Simulation summary

| compound | space group | system | functional | remark | result |
|---|---|---|---|---|---|
| Si on C's site near the interface of nitrided SiO2 on the polar faces of 4H-SiC | - | 6.4 Å into the 4H-SiC from interface 1, the Si face, (0001), of 4H-SiC against nitrided SiO2, at a site bonded to 4 Si | HISS | one site in one model; shallow levels aren't counted | trap charge state in equilibrium with E_F at E_v of 4H-SiC 1 e; equilibrium charge state at E_F = E_C in 4H-SiC 0.00 e |
| gaseous SiH2(OMe) | - | name: dihydrido(methoxo)silicon | binary-encounter-Bethe (BEB) theory on G0W0 levels//ωB97X-D3(BJ) | this method missed its lab check | peak value of the total electron ionisation cross-section Q_ion 8.82 Å² |
| polar Pca2₁ ZrO2 with anion-site N at 3.12% and charge-compensating O vacancies at 1.56% of the O sites | - | (001) film, 0% biaxial, Zr32O61N2 cell, uniform switching via Pbcm (O across cation planes) | HSE06 on r2SCAN+rVV10 geometries | not checked against measurements | polarisation switching barrier 179.5 meV per formula unit |
| bare Mo(211) following sulfur adsorption, 8.3 × 10¹⁴ cm⁻² S added | - | reaction S(g) → S(surface), 0.97 nm² supercell | rev-vdW-DF2//r2SCAN+rVV10 | r2SCAN+rVV10 missed its lab check; a rebuilt layer, which a real surface needn't reach; r2SCAN+rVV10's magnetism here may be an artefact | coverage-averaged reaction energy, 0 → this coverage -5.80 eV |
| monoclinic HfO2 | P21/c | C on O's site next to Ca on Hf's site, charge -1, spin 1/2, on the O site with 3 Hf at a mean 2.08 Å, about C1 symmetry, nucleus: Hf with 7 O at 2.04 to 2.23 Å, 3.11 Å from the atom with the most spin | HSE06 | the isotropic part lacks core polarization | ¹⁷⁷Hf Fermi contact hyperfine interaction 24.8 MHz; ¹⁷⁷Hf anisotropic hyperfine parameter b (A∥ = a + 2b) 1.72 MHz |
| the reaction RuCp2* + O* → Ru(cyclo[CCHCHCHCH])(Cp)* + OH* on Ru(10-15) precovered with 8.9 O per nm² | - | 1.69 nm² cell | RPBE//rev-vdW-DF2 | the layer has a lower arrangement that the search missed; the barrier may be far too high, as the path may not begin at the reactant's lowest pose; the layer rearranges into a higher form than its reference, and a lower one may exist; the search may have missed a lower arrangement of the layer; the clean surface's cell may differ in width | E_TS(covered) − E_TS(clean), both relative to the gas phase 2.83 eV |
| amorphous Ga-Zn oxide (Ga:Zn = 5:1) | - | O atom (bonded to 3 Ga; 3.15 Å from the defect) at interstitial H (charge -1; as H on metal; nearest metals Ga at 1.6 Å, Ga at 2.6 Å, Ga at 2.7 Å, Ga at 2.8 Å and Zn at 2.9 Å) | r2SCAN | such values missed their lab check; a learned potential made the glass; usually not the lowest form at this charge | ¹⁷O quadrupole coupling constant (C_Q) 4.40 MHz; EFG asymmetry parameter η 0.87 |
| niobium trialuminide | I4/mmm | tI8 D0₂₂, stretched along [111] under uniaxial stress | PBEsol | not checked against measurements; in r2SCAN an instability sets in before the peak | nominal tensile strain at the stress maximum 20 % |
| Ta | P42/mnm | S trapped at a vacancy, the lowest of the inequivalent Ta sites, vacancies in equilibrium, under 1 bar of S2, if no compound forms | RPBE on rescaled r2SCAN geometries | not checked against measurements; beyond the dilute limit, so only a formal value | log10 of the equilibrium concentration of dissolved S in atoms per host atom at 100 °C 4.5; log10 of the equilibrium concentration of dissolved S in atoms per host atom at 400 °C 0.1; log10 of the equilibrium concentration of dissolved S in atoms per host atom at 800 °C -1.9 |
| gaseous Bi(SH) | - | name: (sulfanyl)bismuth | G0W0@ωB97X-D3(BJ)//ωB97X-D3(BJ) | not checked against measurements | electron binding energy of occupied level 1, numbered downward from the highest with degenerate levels taken together 7.8 eV; electron binding energy of occupied level 2, numbered downward from the highest with degenerate levels taken together 8.5 eV; electron binding energy of occupied level 3, numbered downward from the highest with degenerate levels taken together 9.6 eV; electron binding energy of occupied level 4, numbered downward from the highest with degenerate levels taken together 10.4 eV; electron binding energy of occupied level 5, numbered downward from the highest with degenerate levels taken together 10.8 eV; electron binding energy of occupied level 6, numbered downward from the highest with degenerate levels taken together 13.5 eV |
| Ir(c-CCHCHCHCH)* → Ir* + c-CCHCHCHCH* on Ir(100) | - | - | harmonic transition-state theory on r2SCAN+rVV10//rev-vdW-DF2 | the same calculation in rev-vdW-DF2 missed its lab check on barriers; an adsorbate's ring lies on the surface, and has nearly left its metal | base-10 logarithm of the forward reaction rate constant in s⁻¹ at 200 °C 6.4; base-10 logarithm of the forward reaction rate constant in s⁻¹ at 300 °C 7.6; base-10 logarithm of the forward reaction rate constant in s⁻¹ at 400 °C 8.4 |
| non-crystalline In–Ga–Zn oxide with [In]:[Ga]:[Zn] = 1:4:1 | - | O atom (bonded to 1 Ga and 2 Zn; 3.99 Å from the defect) at interstitial H (charge +1; as a hydroxyl; nearest metals Ga at 2.3 Å, In at 2.8 Å, Ga at 3.0 Å, Zn at 3.1 Å and Ga at 3.2 Å) | r2SCAN | not checked against measurements; a learned potential made the glass; includes a lasting rearrangement of the glass; without the cell's charged background, about 0.2 eV higher per unit of positive charge; with the core hole its sign may differ | O 1s XPS binding energy shift (initial-state approximation) referenced to the mean of all O sites in the defect-free film -0.50 eV; initial-state ΔBE(O 1s) vs. the same atom without the defect 0.16 eV |